DFT results

[r²SCAN+rVV10] β-Si3N4(0001) with 6.0 NH2 and 6.0 NH per nm², etch step (*N)2(*NH)SiBr + HF(g) + H2O(g) → (*N)2(*NH)SiF + HBr(g) + H2O(g) (HF replacing Br, with H2O as the proton's relay), 1.50 nm² cell (remark: the saddle covers only part of the step): Si-F distance at the transition state (a bond that the reaction forms) = 2.84 Å, O-H distance at the transition state (a bond that the reaction forms) = 1.48 Å, Br-H distance at the transition state (a bond that the reaction forms) = 2.10 Å, scissile F–H bond length in the transition structure = 0.99 angstrom, scissile O–H bond length in the transition structure = 1.00 angstrom, scissile Si–Br bond length in the transition structure = 4.39 angstrom
[r²SCAN+rVV10] α-cristobalite SiO2(101) with a single-silanol density of 4.9 × 10^14 cm⁻², etch step (*CH2)2(*O)SiF + HF(g) + H2O(g) → (*CH2)(*O)SiF2 + *CH3 + H2O(g) (HF breaking the Si-C back bond, with H2O as the proton's relay; CH2 in place of two of the site's O neighbours), 1.63 nm² supercell: r(Si-F) at the TS, bond formed = 1.68 angstrom, r(O-H) at the TS, bond formed = 0.97 angstrom, r(C-H) at the TS, bond formed = 1.34 angstrom, F-H separation at the saddle point (bond broken in the reaction) = 2.25 angstrom, O-H separation at the saddle point (bond broken in the reaction) = 1.31 angstrom, Si-C separation at the saddle point (bond broken in the reaction) = 2.05 angstrom
[r²SCAN+rVV10] H-Si(110) surface with each top Si atom singly terminated, etch step (*Si)(*SiH)2SiH + HF(g) + H2O(g) → (*Si)(*SiH)2SiF + H2(g) + H2O(g) (HF replacing H, with H2O as the proton's relay), cell area 1.25 nm²: Si-F distance at the transition state (a bond that the reaction forms) = 1.79 Å, O-H distance at the transition state (a bond that the reaction forms) = 1.00 Å, H-H distance at the transition state (a bond that the reaction forms) = 1.09 Å, scissile F–H bond length in the transition structure = 1.62 angstrom, scissile O–H bond length in the transition structure = 1.16 angstrom, scissile Si–H bond length in the transition structure = 1.63 angstrom